First-principles data

tetragonal Ga2InHf (space group P4/mmm, #123) by DFT-r2SCAN => calculated density 9.63 g/cc, formation energy ΔE_cp relative to the most competing phases 97 meV atom⁻¹, E_coh per atom 3.89 eV atom⁻¹, density of states at the Fermi level 0.35 per eV per atom
orthorhombic TaAg2SbO6 (space group Imma, #74) by DFT-r2SCAN => calculated density 7.34 g/cc, formation energy ΔE_cp relative to the most competing phases 25 meV atom⁻¹, E_coh per atom 4.99 eV atom⁻¹
cubic RuFeMgSi (space group F-43m, #216) by DFT-r2SCAN => calculated density 6.76 g/cc, formation energy ΔE_cp relative to the most competing phases 248 meV atom⁻¹, E_coh per atom 4.48 eV atom⁻¹, density of states at the Fermi level 0.43 per eV per atom
rhombohedral AlC (space group R-3m, #166) by r2SCAN+rVV10 => calculated density 2.86 g/cc, E_coh per atom 5.75 eV atom⁻¹, density of states at the Fermi level 0.057 per eV per atom
orthorhombic Mn2F5 (space group Cmcm, #63) by r2SCAN+U => calculated density 3.29 g/cc, formation energy ΔE_cp relative to the most competing phases 10 meV atom⁻¹; vs experimental value: Mn2F5 (phase not stated): density = 3.93 g/cm³ (powder, X-ray density from the cell, X-ray diffraction)
CaC2 (space group P42/mnm) by DFT-r2SCAN => calculated density 2.49 g/cc, formation energy ΔE_cp relative to the most competing phases 257 meV atom⁻¹, E_coh per atom 5.75 eV atom⁻¹, density of states at the Fermi level 0.42 per eV per atom; vs experimental value: CaC2 (C11 tetragonal, I4/mmm): density = 2.22 g/cm³
triclinic Sb2SiTe5 (space group P1, #1) by r2SCAN+rVV10 => calculated density 5.87 g/cc, formation energy ΔE_cp relative to the most competing phases 63 meV atom⁻¹, E_coh per atom 2.93 eV atom⁻¹, density of states at the Fermi level 0.22 per eV per atom
triclinic VCuBiO6 (space group P-1, #2) by r2SCAN+rVV10 => calculated density 6.56 g/cc, formation energy ΔE_cp relative to the most competing phases 68 meV atom⁻¹, E_coh per atom 4.76 eV atom⁻¹
rhombohedral AgNaF2 (space group R-3m, #166) by DFT-r2SCAN => calculated density 4.68 g/cc, E_coh per atom 3.46 eV atom⁻¹
Fe2N (space group P-1) by DFT-r2SCAN => calculated density 6.81 g/cc, formation energy ΔE_cp relative to the most competing phases 88 meV atom⁻¹, E_coh per atom 4.73 eV atom⁻¹, density of states at the Fermi level 0.47 per eV per atom; vs experimental value: Fe2N (phase not stated): density = 7.08 g/cm³ (X-ray density)
tetragonal HfO2 (space group P42/nmc, #137) by DFT-r2SCAN => calculated density 10.50 g/cc, E_coh per atom 7.77 eV atom⁻¹; vs experimental value: HfO2 (phase not stated): density = 10.2 g/cm³, cohesive energy = 7.815 eV per atom (heats of formation)
Bi4Fe2O9 (space group C2) by r2SCAN+rVV10 => calculated density 7.71 g/cc, formation energy ΔE_cp relative to the most competing phases 96 meV atom⁻¹, E_coh per atom 4.43 eV atom⁻¹
monoclinic ZrPd2BiS6 (space group Pm, #6) by r2SCAN+rVV10 => calculated density 5.37 g/cc, formation energy ΔE_cp relative to the most competing phases 72 meV atom⁻¹, E_coh per atom 4.37 eV atom⁻¹
monoclinic TaY2O5 (space group Cm, #8) by DFT-r2SCAN => calculated density 6.64 g/cc, formation energy ΔE_cp relative to the most competing phases 83 meV atom⁻¹, E_coh per atom 7.32 eV atom⁻¹
orthorhombic ScAsS (space group Cmcm, #63) by DFT-r2SCAN => calculated density 4.16 g/cc, formation energy ΔE_cp relative to the most competing phases 140 meV atom⁻¹, E_coh per atom 4.71 eV atom⁻¹, density of states at the Fermi level 0.23 per eV per atom
monoclinic TiAgO2 (space group C2/m, #12) by r2SCAN+U => calculated density 6.28 g/cc, formation energy ΔE_cp relative to the most competing phases 51 meV atom⁻¹, density of states at the Fermi level 0.11 per eV per atom
L21 AlTaFe2 by DFT-r2SCAN => calculated density 10.52 g/cc, formation energy ΔE_cp relative to the most competing phases -36 meV atom⁻¹, E_coh per atom 5.51 eV atom⁻¹
triclinic SnSe3 (space group P1, #1) by r2SCAN+rVV10 => calculated density 5.49 g/cc, formation energy ΔE_cp relative to the most competing phases 24 meV atom⁻¹, E_coh per atom 3.20 eV atom⁻¹
monoclinic HfAl2Te5 (space group C2/m, #12) by r2SCAN+rVV10 => calculated density 5.54 g/cc, formation energy ΔE_cp relative to the most competing phases 26 meV atom⁻¹, E_coh per atom 4.01 eV atom⁻¹, density of states at the Fermi level 0.11 per eV per atom
rhombohedral Ga5Fe3O12 (space group R3, #146) by DFT-r2SCAN => calculated density 5.99 g/cc, formation energy ΔE_cp relative to the most competing phases 35 meV atom⁻¹, E_coh per atom 5.02 eV atom⁻¹
monoclinic MoMnY2O6 (space group P21/c, #14) by r2SCAN+U => calculated density 5.78 g/cc, formation energy ΔE_cp relative to the most competing phases 25 meV atom⁻¹
trigonal Hf4La3N3 (space group P-3, #147) by DFT-r2SCAN => calculated density 8.96 g/cc, formation energy ΔE_cp relative to the most competing phases 165 meV atom⁻¹, E_coh per atom 6.18 eV atom⁻¹, density of states at the Fermi level 0.53 per eV per atom
monoclinic ScCu3O3 (space group P2/c, #13) by DFT-r2SCAN => calculated density 5.44 g/cc, formation energy ΔE_cp relative to the most competing phases 67 meV atom⁻¹, E_coh per atom 5.10 eV atom⁻¹
orthorhombic RuMn3TiP4 (space group Pnma, #62) by r2SCAN+rVV10 => calculated density 5.65 g/cc, E_coh per atom 4.73 eV atom⁻¹, density of states at the Fermi level 0.372 per eV per atom
monoclinic TiFe2O5 (space group Pm, #6) by r2SCAN+U => calculated density 3.38 g/cc, formation energy ΔE_cp relative to the most competing phases 157 meV atom⁻¹; vs experimental value: TiFe2O5 (pseudobrookite, Cmcm): density = 4.39 g/cm³
ZrNF (space group F-43m) by DFT-r2SCAN => calculated density 5.94 g/cc, formation energy ΔE_cp relative to the most competing phases 232 meV atom⁻¹, E_coh per atom 6.39 eV atom⁻¹
triclinic SnSc2O5 (space group P-1, #2) by r2SCAN+rVV10 => calculated density 5.17 g/cc, formation energy ΔE_cp relative to the most competing phases 44 meV atom⁻¹, E_coh per atom 6.40 eV atom⁻¹
monoclinic BiGa2SrAs (space group C2/m, #12) by r2SCAN+rVV10 => calculated density 6.18 g/cc, E_coh per atom 3.28 eV atom⁻¹, density of states at the Fermi level 0.02 per eV per atom
hexagonal Fe4GeO8 (space group P-6m2, #187) by r2SCAN+U => calculated density 2.84 g/cc, formation energy ΔE_cp relative to the most competing phases 234 meV atom⁻¹
NiSe4 (space group P1) by r2SCAN+rVV10 => calculated density 5.66 g/cc, formation energy ΔE_cp relative to the most competing phases 31 meV atom⁻¹, E_coh per atom 3.32 eV atom⁻¹, density of states at the Fermi level 0.13 per eV per atom
triclinic MoNiO3 (space group P1, #1) by r2SCAN+U => calculated density 6.00 g/cc, formation energy ΔE_cp relative to the most competing phases 139 meV atom⁻¹
monoclinic IrHfAg2O5 (space group C2/m, #12) by DFT-r2SCAN => calculated density 9.48 g/cc, formation energy ΔE_cp relative to the most competing phases 61 meV atom⁻¹, E_coh per atom 5.29 eV atom⁻¹, density of states at the Fermi level 0.18 per eV per atom